Calculated properties

Task: estimate the r²SCAN+rVV10 result for the 197Au Mössbauer spectrum of RbAuSe2S (space group C2/c).
Answer: Au Mössbauer ΔEQ -5.20 mm/s, Au-site Vzz -49.0 ×10²¹ V/m² and EFG asymmetry parameter η at the Au site 0.04

Q: What does r²SCAN with HSE06 band edges give for a titanium interstitial in Ti3O3N2 (space group Cm) (in equilibrium with the phases into which the crystal would decompose)?
A: The formation energy in the +4 charge state with the Fermi level at the valence band maximum is -6.88 eV and the formation energy in the +2 charge state with the Fermi level at the valence band maximum is -2.47 eV.

Q: What does r2SCAN give for MgZrWO6 (space group P42nm) (at 300 K)?
A: The a-axis lattice thermal conductivity of a single 100 nm grain is 2.8 W/m-K, the κL ∥ b (within one 100 nm grain) is 2.8 W/m-K and the intragranular κ_lat along the c axis (grain size 100 nm) is 2.3 W/m-K.

Task: estimate the r²SCAN+rVV10 shifted to the HSE06 gap result for Cs2AgBr7 (space group I4/mmm).
Answer: 589 nm refractive index 1.59

Q: What does r2SCAN give for Yb2MnH6 (space group Fm-3m)?
A: The mean Bader effective charge QB of Yb is 1.63 e, the mean Bader effective charge QB of Mn is 0.32 e and the mean Bader effective charge QB of H is -0.59 e.

Task: estimate the HSE06+SOC result for free carriers (electrons) in LiSrBi (space group Pnma).
Answer: Seebeck coefficient at 300 K and a carrier concentration of 1e+18 cm⁻³ -465 μV/K, Seebeck coefficient at 300 K and a carrier concentration of 1e+19 cm⁻³ -273 μV/K, Seebeck coefficient at 300 K and a carrier concentration of 1e+20 cm⁻³ -125 μV/K and Seebeck coefficient at 300 K and a carrier concentration of 1e+21 cm⁻³ -40 μV/K

Task: estimate the r2SCAN result for Zr5Mn4Ir (space group P4/mmm).
Answer: Ir-site Vzz 1.71 ×10²¹ V/m², EFG asymmetry parameter η at the Ir site 0.00, Ir quadrupolar coupling magnitude 33.8 MHz and Ir NQR frequency ν_NQR (highest line) 16.9 MHz

Task: estimate the r²SCAN+SOC result for FePt5 (space group P-62m).
Answer: Fe orbital moment for magnetization along the c axis 0.065 μB and Fe orbital moment for magnetization along the a axis 0.070 μB

Task: estimate the r²SCAN with HSE06 band edges result for a magnesium interstitial in Mg2ZnP2 (space group P3m1) (in the growth that favours it most) (remark: further charges may be stable).
Answer: formation energy (EF = Eg/2) 2.10 eV

Q: What does r2SCAN give for filled skutterudite CeFe4P12 (space group Im-3) (at 600 K)?
A: The percentage of the inverse lifetime of heat-carrying phonons due to four-phonon collisions is 8.

Task: estimate the HSE06+SOC result for SrCd2P2 (space group P-3m1).
Answer: undoped electrical conductivity over relaxation time at 900 K 0.00052 ×10¹⁸ per Ω m s

Task: estimate the r2SCAN result for LaIrZn (space group Pnma).
Answer: Ir-site Vzz -21.3 ×10²¹ V/m² and EFG asymmetry parameter η at the Ir site 0.78

Task: estimate the r2SCAN result for Sc12Co6Ge (space group Im-3).
Answer: bandwidth of the spin-wave dispersion 277 meV

Task: estimate the r2SCAN result for Ti2CoNiIr2Ga2 (space group P-4m2).
Answer: EFG asymmetry parameter η at the Ni site 0.00, Ni quadrupolar coupling magnitude 0.172 MHz and Ni NQR frequency ν_NQR (highest line) 0.086 MHz

Q: What does r²SCAN+SOC give for CoNi7 (space group P-6m2)?
A: The magnetocrystalline anisotropy K is -0.12 MJ/m³ and the magnetic anisotropy energy (MAE) is -0.0076 meV per magnetic atom.

Q: What does r2SCAN give for the 193Ir Mössbauer spectrum of CoIrGe (space group Pnma)?
A: The Ir Mössbauer ΔEQ is 1.17 mm/s, the Ir-site Vzz is 7.57 ×10²¹ V/m² and the EFG asymmetry parameter η at the Ir site is 0.09.

Task: estimate the r2SCAN result for MnPt5Cu4 (space group Pmma).
Answer: Mn-site Vzz -0.07 ×10²¹ V/m², EFG asymmetry parameter η at the Mn site 0.06, Mn quadrupolar coupling magnitude 0.594 MHz and Mn NQR frequency ν_NQR (highest line) 0.178 MHz

Task: estimate the r2SCAN result for LaY2Al (space group Immm).
Answer: resistivity–mean free path product along the worst axis 28.2 ×10⁻¹⁶ Ω m²

Q: What does r²SCAN+U+rVV10 give for NiIrCl6 (space group P-31c)?
A: The modulus of the Ir atomic spin moment with SO coupling is 0.21 μB and the spin contribution to the total magnetic moment with SOC is 1.55 μB per formula unit.

Q: What does r²SCAN with HSE06 band edges give for a nitrogen interstitial in InGa7N8 (space group Cm) (in equilibrium with the phases into which the crystal would decompose)?
A: The formation energy in the +3 charge state with the Fermi level at the valence band maximum is 1.50 eV.

Q: What does HSE06 give for a nitrogen-on-oxygen substitution paired with a nitrogen-on-oxygen substitution in rhombohedral lanthanum aluminum oxide (space group R-3c)?
A: The E_bind (isolated defects minus complex) for Fermi energy at the valence band edge is -0.30 eV, the E_bind (isolated defects minus complex) for Fermi energy at mid-gap is -0.20 eV and the E_bind (isolated defects minus complex) for Fermi energy at the conduction band edge is -0.20 eV.

Q: What does r²SCAN with HSE06 band edges give for an oxygen-site vacancy in Cd2BeO3 (space group Cmc21) (site 4a at 0 0.41 0.16) (remark: further charges may be stable)?
A: The E_CBM - E(2+/+) is 0.30 eV and the E_CBM - E(+/0) is 0.18 eV.

Q: What does r2SCAN give for Cs2LiMn(CN)6 (space group C2/m)?
A: The E_hull is 161 meV/atom, the E_coh is 5.25 eV per atom and the ρ is 2.71 g/cm^3.

Task: estimate the r2SCAN result for Cs3AgMn2Cl9 (space group P-3m1).
Answer: magnon stiffness constant D 348 meV Å² and exchange stiffness 3.2 pJ/m